[optB88-vdW on rev-vdW-DF2 geometries] bare Cu(111) surface, ordered monolayer of the amine C18H39N (R-NH2 → RNH2*, R = octadecyl) (remark: this kind of calculation missed its lab check): grafting density σ with minimum energy per molecule (σ = 3.64, 4.55 or 5.21) = 3.64 molecules/nm²